{"compound": "gas-phase reaction [LiMe]2 → 2 LiMe", "method": "a collision-limit estimate on CCSD(T)//PBE0-D3(BJ)", "remark": "not checked against measurements", "log10 of an upper bound on the high-pressure rate constant in s⁻¹ at 200 °C": -3.9, "log10 of an upper bound on the high-pressure rate constant in s⁻¹ at 300 °C": -0.3, "log10 of an upper bound on the high-pressure rate constant in s⁻¹ at 400 °C": 2.2}
{"compound": "gas-phase dissociative electron attachment e⁻ + GeH3(tBu) → GeH2(tBu)⁻ + H", "method": "B2GP-PLYP-D3(BJ)//ωB97X-D3(BJ)", "remark": "not checked against measurements", "thermodynamic energy threshold E_thr at 0 K [eV]": 2.02}
{"compound": "Ge", "space_group": "Fd-3m", "system": "under a constant hydrostatic pressure of 4 GPa, in tension along [100], other stresses relaxed, stress and strain counted from the hydrostatic state", "method": "DFT (r2SCAN)", "smallest germanium–germanium separation at maximum stress between atoms that were neighbours at zero strain [Å]": 2.56, "length of the longest original Ge–Ge bond at the stress maximum [Å]": 2.56}
{"compound": "amorphous InGaZnO4 (cooled at 270 K/ps)", "system": "Zn atom (bonded to 4 O at 1.87 to 2.14 Å), defect-free, quenched sample 5", "method": "DFT (r2SCAN)", "remark": "such values missed their lab check; a learned potential made the glass", "⁶⁷Zn quadrupolar coupling constant C_Q [MHz]": 30.2, "electric field gradient asymmetry parameter": 0.77}
{"compound": "intermediate minimum on the potential energy surface for the gas-phase ligand exchange HfF4 + BH3 → HfHF3 + BH2F", "system": "on the singlet surface, new bonds made with the old ones still present", "method": "ωB97X-D3(BJ)", "d(Hf–F) for the bond broken by the reaction [Å]": 2.15, "Mayer bond order of the Hf–F bond broken in the reaction": 0.42, "d(B–H) for the bond broken by the reaction [Å]": 1.25, "Mayer bond order of the B–H bond broken in the reaction": 0.74, "r_Hf–H (bond formed during the reaction) [Å]": 2.22, "Mayer bond order (MBO) of the Hf–H bond created during the reaction": 0.23}
{"compound": "a-SiOCN (11 at.% H, Si40O40N18C10H14 supercell)", "system": "reaction Si-N + H2O → Si-OH + H-N of one molecule with one Si-N bond, one site chosen for a low TS energy: bond length 1.68 Å, Si under attack bound to 3 O and 1 N, departing N bound to 1 H and 2 Si at 118° and 125° from the bond", "method": "rev-vdW-DF2 on r²SCAN+rVV10 geometries", "remark": "the same calculation in r2SCAN+rVV10 missed its lab check on reaction energies; the glass is a bond-switching model; the attacked bond doesn't fully break", "energy change on reaction, starting from the free gas and the gas-free glass (negative when favoured) [eV]": -0.92}
{"compound": "wurtzite AlN with In on 16.7% of the cation sites", "system": "(0001) film at +1% biaxial strain, one quasi-random Al40In8N48 cell, single domain", "method": "DFT-PBEsol", "remark": "not checked against measurements", "elastic modulus C11 [GPa]": 325, "elastic modulus C12 [GPa]": 117, "elastic modulus C13 [GPa]": 102, "elastic modulus C33 [GPa]": 313, "elastic modulus C44 [GPa]": 98}
{"compound": "180° ferroelectric domain wall lying in the (10-10) plane of wurtzite Al0.796Sc0.204N", "system": "zigzag inversion domain boundary (IDB*), single random configuration of 216 sites", "method": "r²SCAN on r²SCAN+rVV10 geometries", "remark": "not checked against measurements", "domain-wall energy [mJ/m²]": 183}